At the r2SCAN+U level, SrMnP2O7 (P21/c) shows an electrons per atom (filled shells, Mn 3d) of 5.2, a band centre from the valence band top (filled shells, Mn 3d) of -2.17 eV, an electrons per atom (filled shells, P 3p) of 1.1, a band centre from the valence band top (filled shells, P 3p) of -6.28 eV, an electrons per atom (filled shells, O 2p) of 5.1 and a band centre from the valence band top (filled shells, O 2p) of -3.92 eV. According to r2SCAN+U, Bi2CoO6Ti (P2_1/c, no. 14) has an electrons per atom (filled shells, Bi 6s) of 1.8, a band centre from the valence band top (filled shells, Bi 6s) of -8.52 eV, an electrons per atom (filled shells, Bi 6p) of 1.2, a band centre from the valence band top (filled shells, Bi 6p) of -4.36 eV, an electrons per atom (filled shells, Co 3d) of 7.2 and a band centre from the valence band top (filled shells, Co 3d) of -2.81 eV. According to r²SCAN, BaAuGa2Si (Imm2) has an electrons per atom (filled shells, Ba 5p) of 5.9, a band centre from the Fermi level (filled shells, Ba 5p) of -13.40 eV, an electrons per atom (filled shells, Au 5d) of 9.6, a band centre from the Fermi level (filled shells, Au 5d) of -4.92 eV, an electrons per atom (filled shells, Ga 4s) of 1.2 and a band centre from the Fermi level (filled shells, Ga 4s) of -6.42 eV. At the r2SCAN+rVV10 level, C2H8Br3CdN (P2_1/c, no. 14) shows an electrons per atom (filled shells, N 2p) of 3.5, a band centre from the valence band top (filled shells, N 2p) of -7.45 eV, an electrons per atom (filled shells, H 1s) of 0.6, a band centre from the valence band top (filled shells, H 1s) of -5.52 eV, an electrons per atom (filled shells, Cd 4d) of 10 and a band centre from the valence band top (filled shells, Cd 4d) of -6.96 eV. At the r²SCAN level, Ta5Mo4Zn (P4/mmm) shows an electrons per atom (filled shells, Ta 5d) of 4.0, a band centre from the Fermi level (filled shells, Ta 5d) of -2.10 eV, an electrons per atom (filled shells, Mo 4d) of 5.3, a band centre from the Fermi level (filled shells, Mo 4d) of -2.03 eV, an electrons per atom (filled shells, Zn 3d) of 9.9 and a band centre from the Fermi level (filled shells, Zn 3d) of -7.29 eV. According to r²SCAN, Al3Ni2PdY3 (P-62m, no. 189) has an electrons per atom (filled shells, Al 3p) of 2.3 and a band centre from the Fermi level (filled shells, Al 3p) of -2.53 eV. According to r²SCAN, LaLiO6RaTe (F-43m, no. 216) has an electrons per atom (filled shells, La 5d) of 1.1, a band centre from the valence band top (filled shells, La 5d) of -2.23 eV, an electrons per atom (filled shells, La 4f) of 0.2, a band centre from the valence band top (filled shells, La 4f) of -1.35 eV, an electrons per atom (filled shells, Te 5s) of 0.7 and a band centre from the valence band top (filled shells, Te 5s) of -8.75 eV. At the r²SCAN level, La3In7 (Cmmm) shows an electrons per atom (filled shells, La 5d) of 2.4, a band centre from the Fermi level (filled shells, La 5d) of -1.92 eV, an electrons per atom (filled shells, La 4f) of 0.1, a band centre from the Fermi level (filled shells, La 4f) of -1.15 eV, an electrons per atom (filled shells, In 5s) of 1.2 and a band centre from the Fermi level (filled shells, In 5s) of -5.14 eV. At the r²SCAN level, Si3Zr5 (I4/mcm, no. 140) shows an electrons per atom (filled shells, Zr 4d) of 3.1, a band centre from the Fermi level (filled shells, Zr 4d) of -1.62 eV, an electrons per atom (filled shells, Si 3p) of 3.0 and a band centre from the Fermi level (filled shells, Si 3p) of -2.77 eV. At the r2SCAN+rVV10 level, Br4K2Zn (P2_1, no. 4) shows an electrons per atom (filled shells, K 3p) of 6.0, a band centre from the valence band top (filled shells, K 3p) of -11.95 eV, an electrons per atom (filled shells, Zn 3d) of 10, a band centre from the valence band top (filled shells, Zn 3d) of -5.31 eV, an electrons per atom (filled shells, Br 4p) of 5.7 and a band centre from the valence band top (filled shells, Br 4p) of -1.15 eV. At the r²SCAN level, TiMn2GaC2 (P63/mmc) shows an electrons per atom (filled shells, Ti 3d) of 2.9, a band centre from the Fermi level (filled shells, Ti 3d) of -3.63 eV, an electrons per atom (filled shells, Mn 3d) of 5.6, a band centre from the Fermi level (filled shells, Mn 3d) of -3.11 eV, an electrons per atom (filled shells, Ga 4s) of 1.2 and a band centre from the Fermi level (filled shells, Ga 4s) of -6.70 eV. At the r2SCAN+rVV10 level, InLa2OSr (P4/mmm, no. 123) shows an electrons per atom (filled shells, La 5d) of 2.1, a band centre from the Fermi level (filled shells, La 5d) of -1.88 eV, an electrons per atom (filled shells, La 4f) of 0.1, a band centre from the Fermi level (filled shells, La 4f) of -2.54 eV, an electrons per atom (filled shells, In 5s) of 1.3 and a band centre from the Fermi level (filled shells, In 5s) of -5.29 eV. At the r²SCAN level, Cu7Mn (Fm-3m, no. 225) shows an electrons per atom (filled shells, Mn 3d) of 5.6, a band centre from the Fermi level (filled shells, Mn 3d) of -3.43 eV, an electrons per atom (filled shells, Cu 3d) of 9.8 and a band centre from the Fermi level (filled shells, Cu 3d) of -3.11 eV. According to r2SCAN+U, PbInCrF6 (P-31c) has an electrons per atom (filled shells, Pb 6s) of 1.9, a band centre from the valence band top (filled shells, Pb 6s) of -6.62 eV, an electrons per atom (filled shells, Pb 6p) of 0.7, a band centre from the valence band top (filled shells, Pb 6p) of -5.24 eV, an electrons per atom (filled shells, In 5s) of 1.8 and a band centre from the valence band top (filled shells, In 5s) of -1.33 eV. At the r²SCAN level, CoPY2 (Amm2, no. 38) shows an electrons per atom (filled shells, Y 4d) of 2.1, a band centre from the Fermi level (filled shells, Y 4d) of -2.30 eV, an electrons per atom (filled shells, Co 3d) of 7.8, a band centre from the Fermi level (filled shells, Co 3d) of -2.08 eV, an electrons per atom (filled shells, P 3p) of 4.0 and a band centre from the Fermi level (filled shells, P 3p) of -3.71 eV. At the r²SCAN level, Ag2BaCrS4 (I-42m, no. 121) shows an electrons per atom (filled shells, Ag 4d) of 9.8, a band centre from the valence band top (filled shells, Ag 4d) of -4.01 eV, an electrons per atom (filled shells, Ba 5p) of 6.0, a band centre from the valence band top (filled shells, Ba 5p) of -13.20 eV, an electrons per atom (filled shells, Cr 3d) of 4.7 and a band centre from the valence band top (filled shells, Cr 3d) of -3.10 eV.